First-principles data

When rhombohedral AgLiO₆Ta₂ (R3) is calculated with GGA-PBEsol, the lowest optical phonon at the zone centre (negative if imaginary) is 64.91 cm⁻¹.
When trigonal ordered Mg₀.₂₅Zn₀.₇₅O (P3m1) (biaxially strained by +1.2% in the (112̄0) plane) is calculated with rigid-ion Morse (force field), the lowest optical phonon at the zone centre (negative if imaginary) is 74.67 cm⁻¹.
We ran GGA-PBEsol on tetragonal Ru₂TaTi (P4/mmm) and found that its lowest optical phonon at the zone centre (negative if imaginary) is 130.4 cm⁻¹.
We ran GGA-PBE on orthorhombic AgAuTe (Cmcm) and found that its lowest optical phonon at the zone centre (negative if imaginary) is 19.68 cm⁻¹.
When trigonal GeMgN₂ (P3m1) is calculated with DFT-LDA (remark: doubtful), the lowest optical phonon at the zone centre (negative if imaginary) is 163.8 cm⁻¹.
We ran PBE+D3(BJ) on 2H-S₂Ta (P6₃/mmc) (at a pressure of 1.5 GPa) and found that its lowest optical phonon at the zone centre (negative if imaginary) is 22.64 cm⁻¹.
When tetragonal ordered Ge₀.₅Si₀.₅C (P4̄m2) is calculated with GGA-PBE, the lowest optical phonon at the zone centre (negative if imaginary) is 281.8 cm⁻¹ and the mean electronic relative permittivity is 7.575.
We ran PET-MAD-S 1.6 (machine-learned potential) on tetragonal AlGa₂N₄Sc (P4̄2m) and found that its lowest optical phonon at the zone centre (negative if imaginary) is 194.9 cm⁻¹.
When monoclinic N₂ScY (C2/m) is calculated with PET-MAD-S 1.6+D3(BJ) (machine-learned potential), the lowest optical phonon at the zone centre (negative if imaginary) is 156.0 cm⁻¹.
When wurtzite MgTe (biaxially strained by -2% in the (112̄0) plane) is calculated with GGA-PBEsol, the lowest optical phonon at the zone centre (negative if imaginary) is 34.29 cm⁻¹ and the mean electronic relative permittivity is 5.604.
When orthorhombic As₂BiGa₄Sb (Pmm2) is calculated with PET-OMat-S (machine-learned potential), the lowest optical phonon at the zone centre (negative if imaginary) is 44.06 cm⁻¹.
As measured, CdF2 (Fm-3m) has a refractive index of 1.56 (at 589 nm, 298 K). As measured, CdF2 (fluorite, Fm-3m) has an electronic permittivity of 2.4 (80 K). We ran GGA-PBEsol on CdF2 (P3121) and found that its lowest optical phonon at the zone centre (negative if imaginary) is 47.71 cm⁻¹, its mean electronic relative permittivity is 3.153, its long-wavelength refractive index (mean over directions) is 1.776 and its birefringence (extraordinary less ordinary index) is 0.004.
We ran DFT-LDA on tetragonal ordered GeSe₀.₅Te₀.₅ (P4/mmm) and found that its lowest optical phonon at the zone centre (negative if imaginary) is -110.2 cm⁻¹.
When CoNiTi2O6 (R3) is calculated with rigid-ion Morse (force field), the lowest optical phonon at the zone centre (negative if imaginary) is 153.2 cm⁻¹.
We ran AM05 on L10 FeNi (P4/mmm) and found that its lowest optical phonon at the zone centre (negative if imaginary) is 227.9 cm⁻¹.
We ran PET-MAD-S 1.6 (machine-learned potential) on monoclinic InMg₁₀Tl (C2) and found that its lowest optical phonon at the zone centre (negative if imaginary) is 50.83 cm⁻¹.
When hexagonal NZr (P6₃/mmc) (biaxially strained by -0.8% in the (0001) plane) is calculated with r²SCAN, the lowest optical phonon at the zone centre (negative if imaginary) is 178.6 cm⁻¹.
We ran SevenNet-0 (machine-learned potential) on Pt2SbAs (P-6m2) and found that its lowest optical phonon at the zone centre (negative if imaginary) is -76.38 cm⁻¹.
We ran PET-OMat-S (machine-learned potential) on cubic MoRe₂Ti (Fm3̄m) and found that its lowest optical phonon at the zone centre (negative if imaginary) is 170.0 cm⁻¹.
When Ti2CO2 (I-4m2) (at 8 GPa) is calculated with BLYP, the lowest optical phonon at the zone centre (negative if imaginary) is 161.1 cm⁻¹.
We ran GGA-PBE on hexagonal TeZn (P6₄22) and found that its lowest optical phonon at the zone centre (negative if imaginary) is 49.03 cm⁻¹.
When monoclinic B₄Co₂FePd (Pm) is calculated with PET-OMat-S (machine-learned potential), the lowest optical phonon at the zone centre (negative if imaginary) is 145.5 cm⁻¹.
When monoclinic Ge₂O₆Sn (C2) is calculated with SevenNet-l3i5 (machine-learned potential), the lowest optical phonon at the zone centre (negative if imaginary) is 100.4 cm⁻¹.
When tetragonal GeHfO₄ (P4̄2₁m) is calculated with SevenNet-0 (machine-learned potential), the lowest optical phonon at the zone centre (negative if imaginary) is 108.4 cm⁻¹.
When FeCo3Ni3Ge (P4mm) is calculated with PET-OMat-S (machine-learned potential), the lowest optical phonon at the zone centre (negative if imaginary) is 140.2 cm⁻¹.
When tetragonal PtRu (P4/mmm) (biaxially strained by +0.8% in the (001) plane) is calculated with PET-OMAD-S (machine-learned potential), the lowest optical phonon at the zone centre (negative if imaginary) is 161.1 cm⁻¹.
We ran MACE-MPA-0 (machine-learned potential) on hexagonal IrMn₆Pd (P6̄m2) and found that its lowest optical phonon at the zone centre (negative if imaginary) is 87.51 cm⁻¹.
We ran GGA-PBE on tetragonal ordered Hf₀.₅Zr₀.₅N (P4/mmm) and found that its lowest optical phonon at the zone centre (negative if imaginary) is 171.7 cm⁻¹.
We ran GGA-PBEsol on CsMoH3 (Pm-3m) and found that its lowest optical phonon at the zone centre (negative if imaginary) is 123.8 cm⁻¹.
We ran MACE-MPA-0 (machine-learned potential) on Ba3Nb2SnO9 (P4/mmm) and found that its lowest optical phonon at the zone centre (negative if imaginary) is 62.28 cm⁻¹.
When rhombohedral CCrTi (R3m) is calculated with MACE-MPA-0 (machine-learned potential), the lowest optical phonon at the zone centre (negative if imaginary) is 200.3 cm⁻¹.
When 2H-Se₂W (-3.6% [0001] uniaxial strain) is calculated with optB88-vdW, the lowest optical phonon at the zone centre (negative if imaginary) is 29.06 cm⁻¹.